## Y3Ni3Ir (space group #63)
DFT (r2SCAN) results
field gradient Vzz (Ir): 16.3 ×10²¹ V/m²
field gradient's asymmetry (Ir): 0.31
quadrupole coupling size (Ir): 322 MHz
highest NQR line (Ir): 164 MHz

## α-Hg2MoO4 (space group C2/c)
r²SCAN+rVV10 results
field gradient Vzz (Hg): -45.4 ×10²¹ V/m²
field gradient's asymmetry (Hg): 0.20
quadrupole coupling size (Hg): 425 MHz
highest NQR line (Hg): 214 MHz

## BaNi2Ir (space group R3m)
DFT (r2SCAN) results
field gradient Vzz (Ir): 20.2 ×10²¹ V/m²
field gradient's asymmetry (Ir): 0.00

## AgHgF3 (space group R3c)
DFT (r2SCAN) results
field gradient Vzz (Hg): 15.1 ×10²¹ V/m²
field gradient's asymmetry (Hg): 0.00
quadrupole coupling size (Hg): 142 MHz
highest NQR line (Hg): 70.8 MHz

## BaMg9Au2 (space group #141)
DFT (r2SCAN) results
field gradient Vzz (Au): 8.72 ×10²¹ V/m²
field gradient's asymmetry (Au): 0.84

## Sr3Au2 (space group #127)
DFT (r2SCAN) results
field gradient Vzz (Au): -8.54 ×10²¹ V/m²
field gradient's asymmetry (Au): 0.24
quadrupole coupling size (Au): 113 MHz
highest NQR line (Au): 57.0 MHz

## CaRhIrGa2 (space group #119)
DFT (r2SCAN) results
field gradient Vzz (Ir): 23.0 ×10²¹ V/m²
field gradient's asymmetry (Ir): 0.00
quadrupole coupling size (Ir): 454 MHz
highest NQR line (Ir): 227 MHz

## KIrAsO6 (space group #149)
DFT (r2SCAN) results
field gradient Vzz (Ir): 6.81 ×10²¹ V/m²
field gradient's asymmetry (Ir): 0.12

## Tl3IrF7 (space group #8)
r²SCAN+rVV10 results
field gradient Vzz (Ir): -44.2 ×10²¹ V/m²
field gradient's asymmetry (Ir): 0.03
quadrupole coupling size (Ir): 872 MHz
highest NQR line (Ir): 436 MHz

## Ir2FeGa (space group #123)
DFT (r2SCAN) results
field gradient Vzz (Ir): -2.46 ×10²¹ V/m²
field gradient's asymmetry (Ir): 0.00
quadrupole coupling size (Ir): 48.5 MHz
highest NQR line (Ir): 24.2 MHz

## Ca3PdAu (space group #14)
DFT (r2SCAN) results
field gradient Vzz (Au): -11.0 ×10²¹ V/m²
field gradient's asymmetry (Au): 0.30

## Ti2IrTe6 (space group #12)
r²SCAN+rVV10 results
field gradient Vzz (Ir): 10.3 ×10²¹ V/m²
field gradient's asymmetry (Ir): 0.17

## Mg2IrBi (space group #123)
DFT (r2SCAN) results
field gradient Vzz (Ir): 20.3 ×10²¹ V/m²
field gradient's asymmetry (Ir): 0.00

## HoPtGe (space group Pnma)
DFT (r2SCAN) results
field gradient Vzz (Pt): 15.0 ×10²¹ V/m²
field gradient's asymmetry (Pt): 0.23

## Rh2PtIn3 (space group #164)
DFT (r2SCAN) results
field gradient Vzz (Pt): 0.99 ×10²¹ V/m²
field gradient's asymmetry (Pt): 0.00

## Ag2AuIn (space group #139)
DFT (r2SCAN) results
field gradient Vzz (Ag): 0.20 ×10²¹ V/m²
field gradient Vzz (Au): -10.3 ×10²¹ V/m²
field gradient's asymmetry (Au): 0.02
quadrupole coupling size (Au): 136 MHz
highest NQR line (Au): 67.9 MHz